Formula, Space group, Case, Theory, Remark, Result
AlGa6N7, Cm, -, r²SCAN0, -, calculated widest band gap in the vicinity of the Fermi level 4.347 eV; calculated energy gap between occupied and unoccupied states 4.347 eV
BiLaLi2Se4, P2/m, "Sb-for-Se substitution (next to 2 Bi, 1 La and 3 Li), 1-in-16 replacement", PBEsol, -, calculated widest band gap in the vicinity of the Fermi level 0.518 eV; calculated energy gap between occupied and unoccupied states 0.000 eV
AgLaSrSTe2, Cmcm, -, WC, doubtful: it includes the strain energy of another functional's geometry, E_form -1.5 eV atom⁻¹
Al3NiPt2, R3m, -, r2SCAN, -, density of states within about 0.4 eV of the Fermi energy 0.476 states/eV per atom
Au3Pd2La3, Cmcm, -, HISS, -, density of states within about 0.4 eV of the Fermi energy 0.433 states/eV per atom
HgCd4SSe4(100) surface, Imm2, 6.4 Å thick film, HSE06, -, electron affinity (EA) 4.1 eV
BiSr2F2, I4/mmm, "neutral native Bi interstitial, 25-atom supercell", r2SCAN, -, maximum displacement of a host atom from its unrelaxed position 1.376 Å
RuMgLi2O4, P2/m, -, HSE06, -, calculated energy gap between occupied and unoccupied states 1.926 eV; largest single-site spin moment (m_max) 1.314 μB
Zn4Cd2S2Te3Se, C2, -, PET-OMat-S (machine-learned potential), -, E_form -0.4 eV atom⁻¹
GaPt12Mn3, P4/mmm, "Ir-for-Pt substitution (site 3 of 5), doped with 8.33% iridium", PBEsol, -, "cell parameter a 3.859 Å; c-axis lattice parameter 15.55 Å; ⟨dNN⟩ (dopant site, 12-fold coordination) 2.715 Å; relative variation of the volume per atom -0.575 %"
Al2MnGe(001) surface, Cmcm, 7.9 Å thick film, PET-OMat-S (machine-learned potential), -, specific surface energy 1.4 J m-2
In4Rh5Nb, P4/mmm, -, vdW-DF3-opt2, -, density of states within about 0.2 eV of the Fermi energy 0.565 states/eV per atom